DFT results

With HISS + transition-state theory with r2SCAN prefactors, we obtain for an O vacancy in amorphous In-Ga-Zn oxide (In:Ga:Zn = 2:3:1) (174-atom sample no. 2) (remark: a learned potential made the glass; not checked against measurements; corrected for the glass's own relaxation) a log10 of the defect diffusivity in cm²/s, charge +2, 100 °C of -31.7.
Calculations on interstitial H in amorphous Sn-Zn oxide (Sn:Zn = 1:2) (154-atom sample no. 5) with r2SCAN + transition-state theory (remark: a learned potential made the glass; the activation energy is too high, to judge by measurements on In-Ga-Zn oxides) yield a log10 of the defect diffusivity in cm²/s, charge +1, 100 °C of -14.7, a log10 of the defect diffusivity in cm²/s, charge +1, 200 °C of -11.9, a log10 of the defect diffusivity in cm²/s, charge +1, 300 °C of -10.1 and a log10 of the defect diffusivity in cm²/s, charge +1, 400 °C of -8.9.
Calculations on V_O defect in amorphous In-Zn oxide, In/Zn = 1/2 (average of all samples) with HISS + transition-state theory with r2SCAN prefactors (remark: a learned potential made the glass; not checked against measurements) yield a log10 of the defect diffusion coefficient in cm²/s at 100 °C, with the Fermi level at the CBM and trapping at charge 0 of -19.9.
With HSE06 + transition-state theory with r2SCAN prefactors, we obtain for amorphous indium tin zinc oxide (In:Sn:Zn = 4:1:1 in atomic ratio) with interstitial hydrogen (average of all samples) (remark: a learned potential made the glass; the activation energy is too high, to judge by measurements on In-Ga-Zn oxides) a log10 of the defect diffusivity in cm²/s, charge +1, 100 °C of -17.6, a log10 of the defect diffusivity in cm²/s, charge +1, 200 °C of -14.1, a log10 of the defect diffusivity in cm²/s, charge +1, 300 °C of -11.8 and a log10 of the defect diffusivity in cm²/s, charge +1, 400 °C of -10.3.
Calculations on V_O defect in amorphous Ga2O3 (model 2 (180 atoms/cell)) with HSE06 + transition-state theory with r2SCAN prefactors (remark: a learned potential made the glass; not checked against measurements) yield a log10 of the defect diffusion coefficient in cm²/s at 100 °C, with the Fermi level at the CBM and trapping at charge 0 of -34.1.
Calculations on a-Ga-Zn-O (Ga:Zn = 1:1) containing an H_i defect (model 5 (162 atoms/cell)) with HISS + transition-state theory with r2SCAN prefactors (remark: a learned potential made the glass; the activation energy is too high, to judge by measurements) yield a log10 of the defect diffusivity in cm²/s, charge +1, 100 °C of -15.4, a log10 of the defect diffusivity in cm²/s, charge +1, 200 °C of -12.6, a log10 of the defect diffusivity in cm²/s, charge +1, 300 °C of -10.9 and a log10 of the defect diffusivity in cm²/s, charge +1, 400 °C of -9.6.
Calculations on a-In-Hf-O (In:Hf = 5:1) containing an H_i defect (average of all samples) with r2SCAN + transition-state theory (remark: a learned potential made the glass; the activation energy is too high, to judge by measurements on In-Ga-Zn oxides) yield a log10 of the defect diffusion coefficient in cm²/s at 100 °C, with the Fermi level at the CBM and trapping at charge -1 of -17.3, a log10 of the defect diffusion coefficient in cm²/s at 200 °C, with the Fermi level at the CBM and trapping at charge -1 of -14.0, a log10 of the defect diffusion coefficient in cm²/s at 300 °C, with the Fermi level at the CBM and trapping at charge -1 of -11.8 and a log10 of the defect diffusion coefficient in cm²/s at 400 °C, with the Fermi level at the CBM and trapping at charge -1 of -10.2.
Calculations on amorphous indium gallium zinc oxide (In:Ga:Zn = 4:1:1 in atomic ratio) with interstitial hydrogen (model 6 (174 atoms/cell)) with r2SCAN + transition-state theory (remark: a learned potential made the glass; the activation energy is too high, to judge by measurements) yield a log10 of the defect diffusivity in cm²/s, charge +1, 100 °C of -18.5, a log10 of the defect diffusivity in cm²/s, charge +1, 200 °C of -14.7, a log10 of the defect diffusivity in cm²/s, charge +1, 300 °C of -12.2 and a log10 of the defect diffusivity in cm²/s, charge +1, 400 °C of -10.5.
Calculations on H_i in low-density a-InGaZnO4 (ρ = 5.24 g/cm³) (model 5 (168 atoms/cell)) with r2SCAN + transition-state theory (remark: a learned potential made the glass; the activation energy is too high, to judge by measurements) yield a log10 of the defect diffusivity in cm²/s, charge +1, 100 °C of -14.7, a log10 of the defect diffusivity in cm²/s, charge +1, 200 °C of -11.9, a log10 of the defect diffusivity in cm²/s, charge +1, 300 °C of -10.2 and a log10 of the defect diffusivity in cm²/s, charge +1, 400 °C of -9.0.
Calculations on amorphous indium gallium zinc oxide (In:Ga:Zn = 1:3:6 in atomic ratio) with interstitial hydrogen (model 2 (154 atoms/cell)) with HISS + transition-state theory with r2SCAN prefactors (remark: a learned potential made the glass; the activation energy is too high, to judge by measurements) yield a log10 of the defect diffusion coefficient in cm²/s at 100 °C, with the Fermi level at the CBM and trapping at charge -1 of -17.9 and a log10 of the defect diffusion coefficient in cm²/s at 200 °C, with the Fermi level at the CBM and trapping at charge -1 of -14.2.
With r2SCAN + transition-state theory, we obtain for interstitial H in amorphous In-Ga-Zn oxide (In:Ga:Zn = 1:4:1) (174-atom sample no. 5) (remark: a learned potential made the glass; the activation energy is too high, to judge by measurements) a log10 of the defect diffusivity in cm²/s, charge +1, 100 °C of -19.4, a log10 of the defect diffusivity in cm²/s, charge +1, 200 °C of -15.6, a log10 of the defect diffusivity in cm²/s, charge +1, 300 °C of -13.0 and a log10 of the defect diffusivity in cm²/s, charge +1, 400 °C of -11.2.
With DD-PBE0 + transition-state theory with r2SCAN prefactors, we obtain for interstitial H in amorphous In2O3 (in cells of 150 atoms) (150-atom sample no. 6) (remark: a learned potential made the glass; the activation energy is too high, to judge by measurements on In-Ga-Zn oxides) a log10 of the defect diffusivity in cm²/s, charge +1, 100 °C of -20.7, a log10 of the defect diffusivity in cm²/s, charge +1, 200 °C of -16.5, a log10 of the defect diffusivity in cm²/s, charge +1, 300 °C of -13.7 and a log10 of the defect diffusivity in cm²/s, charge +1, 400 °C of -11.8.